{"compound": "α-cristobalite SiO2(101) with 4.9 single silanols per nm²", "system": "C atom (in C6H13O3V; bonded to H, O and 2 C) of the adsorbed product of the step O-VO(OiPr)2* + H → O-VO(OiPr)(OCMe2)* + H2 (earlier: VO(OiPr)3 binds at O-H and loses OiPr as iPrOH), coverage 0.61 per nm²", "method": "r2SCAN+rVV10", "remark": "the product may have lower forms", "bond length C-H [Å]": 1.10, "bond length C-O [Å]": 1.43, "bond length C-C [Å]": 1.52, "height above the adsorbate-free surface's top heavy atom [Å]": 2.0}